Task: estimate the HSE06 result for Cl$_{3}$Cs$_{2}$IMg (space group Immm) (remark: doubtful: the cell and its end members may not have kept one structure).
Answer: mixing enthalpy with respect to I4/mmm Cs$_{2}$MgCl$_{4}$ and I4/mmm Cs$_{2}$MgI$_{4}$ 59.50 meV atom⁻¹